At the DFT-PBEsol level, a neutral Ta vacancy (site 2 of 3) in TiTa3Al2C2 [P3m1] (32-atom cell) shows a density of states within about 0.4 eV of the Fermi level of 0.351 states/eV per atom.
At the PET-OMat-S (machine-learned potential) level, RuNiSi4 [P4/mmm] shows a bulk modulus of 152 GPa.
At the DFT (LDA) level, TlGaSeTe [R3m] (remark: doubtful) shows a density of states within about 0.2 eV of the Fermi level of 0.100 states/eV per atom.
At the r²SCAN+rVV10 level, a freestanding sheet of orthorhombic MoO3 (layer count 1) shows an electron affinity of 6.89 eV. Experimentally, MoO3 (Pnma) has an electron affinity of 6.4 eV.
According to PW91, the (110) face of B2 HfCo (8.9 Å thick) (remark: doubtful) has a spin polarisation near the Fermi level of 11.15 %.
At the DFT-PBEsol level, a freestanding sheet of MoReSe4 [Cm] (layer count 1) shows a density of states within about 0.2 eV of the Fermi level of 0.418 states/eV per atom.
At the AM05 level, a neutral C monovacancy (next to 6 Ta) in HfTa2C3 [P-3m1] (24 atoms per supercell, pure elements as reference) (remark: doubtful: it includes the strain energy of another functional's geometry) shows a defect formation energy of 0.79 eV.
According to DFT-r2SCAN, a neutral Mn monovacancy in MnO [R-3m] (28-atom host supercell) has a net spin moment of the cell of 3 μB and a largest spin moment on one atom of 4.452 μB.
At the DFT (LDA) level, a (001)-oriented film of NaHg (ca. 8 Å thick, outermost mercury exchanged for gallium) shows a density of states within about 0.2 eV of the Fermi level of 0.808 states/eV per atom.
At the DFT-r2SCAN level, BaCa3F4Cl4 [I4mm] shows a static permittivity of 13.0.
At the DFT-PBE level, the (100) face of LuZrAu4 [C2/m] (4.4 Å thick) shows a surface energy of 1.16 J/m².
At the PET-MAD-S 1.6 (machine-learned potential) level, a neutral F interstitial in MoSeTe [P-3m1] (24-atom cell, from the pure elements) (remark: doubtful: it includes the strain energy of another functional's geometry) shows a defect formation energy of -0.74 eV.
At the r²SCAN+rVV10 level, a freestanding sheet of HfPtS4 [P2/m] (layer count 1) (remark: doubtful: the cell's symmetry or starting geometry may have kept it from a lower structure) shows an ionization potential of 6.38 eV.
According to DFT-PBE, neutral antisite In on the As sublattice in In4Sb2AsP [P-42m] (32 atoms per supercell, pure elements as reference) (remark: doubtful) has a defect formation energy of 1.36 eV.
At the DFT-PBEsol level, a substitutional Al impurity at the Ga site (next to 3 As and 1 P) in In2Ga4PAs5 [Pmm2] (1 of 8 replaced) shows a theoretical widest gap near the Fermi level of 0.302 eV and a theoretical gap between filled and empty levels of 0.302 eV.
At the DFT-PBEsol level, the (001) surface of Co3Al4 [C2/m] (4.5 Å film) shows a density of states within about 0.2 eV of the Fermi level of 1.060 states/eV per atom.
At the SevenNet-0 (machine-learned potential) level, Na5CuSb2 [R-3m] shows a shear modulus (Hill average) of 3.24 GPa, a Young's modulus (Hill average) of 9.22 GPa, an elastic constant C11 of 32.53 GPa, an elastic constant C12 of 22.09 GPa, an elastic constant C13 of 8.21 GPa and an elastic constant C33 of 40.94 GPa.
According to DFT-PBE, Al4TaNb3O16 [Immm] (remark: doubtful: it includes the strain energy of another functional's geometry) has an energy of mixing from AlNbO4 and AlTaO4 in the Cmmm structure of -0.097 meV/atom.
According to DFT-PBE, Cd2Zn8TeS5Se4 [Pm] (remark: doubtful: it includes the strain energy of another functional's geometry) has an energy of formation of -0.66 eV per atom.
At the HSE06@PBE level, a freestanding sheet of InS [C2/m] (2-layer slab) shows an electron affinity of 3.61 eV.
At the DFT (LDA) level, the (11-20) face of TiCuAl [P3m1] (4.2 Å thick) (remark: doubtful: it includes the strain energy of another functional's geometry) shows a surface energy of 1.93 J/m².
According to DFT-HSE06, the (010) surface of Si2GeN4 [P21/m] (5.9 Å film) has a theoretical smallest direct gap of 2.939 eV.
At the DFT-PBEsol level, the (110) face of Y2PtZn [P4/mmm] (5.0 Å thick) (remark: doubtful: it includes the strain energy of another functional's geometry) shows a surface energy of 1.17 J/m².
According to HSE06@PBE, a (110)-oriented film of InP (ca. 8 Å thick, outermost phosphorus exchanged for arsenic) has an ionization potential of 5.28 eV.
At the DFT-PBE level, a substitutional N impurity at the O site (4-fold site) in hexagonal La2O3 (1 of 18 replaced) shows a theoretical widest gap near the Fermi level of 3.140 eV and a theoretical gap between filled and empty levels of 0.000 eV. Experiment gives undoped La2O3 (P-3m1) a band gap of 5.4 eV.
According to r²SCAN+D3(BJ)-ATM, the (11-20) face of SnGe4Si [P3m1] (6.2 Å slab, dangling bonds saturated with H) has an ionization potential of 4.76 eV.
At the HSE06@PBE level, a freestanding sheet of WSSe [R3m] (layer count 1) (remark: doubtful) shows an electron affinity of 2.91 eV.
At the DFT-PBEsol level, InGa2Al3P6 [Cm] shows a mean electronic relative permittivity of 9.514 and a long-wavelength refractive index (mean over directions) of 3.084.
At the revPBE level, a freestanding sheet of LiOH shows an electron affinity of 1.15 eV.
At the SevenNet-0+D3(BJ) (machine-learned potential) level, Sn3S2Se4 [C2/m] shows an energy of formation of -0.45 eV per atom.
At the DFT-PBEsol level, a neutral Cd interstitial in Cd2Zn3S5 [Cm] (30-atom cell) shows a largest shift of a host atom of 0.182 Å.
According to PET-OMat-S (machine-learned potential), the (001) face of FeGa3 [P42/mnm] (6.6 Å thick) has a surface energy of 1.48 J/m².